First-principles data

Calculations on BaLaAgS3 in Cmcm with DFT-PBEsol yield a formation energy of -1.74 eV atom⁻¹.
Calculations on Zr2InC MAX phase in P6_3/mmc with optB86b-vdW yield a formation energy of -0.79 eV atom⁻¹.
With TM, we obtain for BaPtCuZn in R3m a formation energy of -0.35 eV atom⁻¹.
Calculations on Zr4AgZn in P4/mmm with TPSS (remark: doubtful: it includes the strain energy of another functional's geometry) yield a formation energy of -0.15 eV atom⁻¹.
Calculations on K3In2I5 in C2/m with PET-MAD-S 1.6 (machine-learned potential) yield a formation energy of -1.34 eV atom⁻¹.
Calculations on KCu4P3 in R-3m with DFT-HSE06 yield a formation energy of -0.07 eV atom⁻¹.
With DFT-HSE06, we obtain for Sc2AgC in R-3m a formation energy of -0.44 eV atom⁻¹.
With DFT-HSE06, we obtain for GaRh3 in I4/mmm a formation energy of -0.49 eV atom⁻¹.
Calculations on Y2PtAg in P4/mmm with DFT-HSE06 (remark: doubtful: it includes the strain energy of another functional's geometry) yield a formation energy of -0.85 eV atom⁻¹.
With DFT-HSE06, we obtain for Sr2InBiO6 in C2/m (remark: doubtful: it includes the strain energy of another functional's geometry) a formation energy of -1.97 eV atom⁻¹.
With DFT-r2SCAN, we obtain for Zn2GaBiO6 in R3 a formation energy of -1.46 eV atom⁻¹.
Calculations on RbIn2ClBr2 in I4/mmm with DFT-PBEsol yield a formation energy of -1.11 eV atom⁻¹.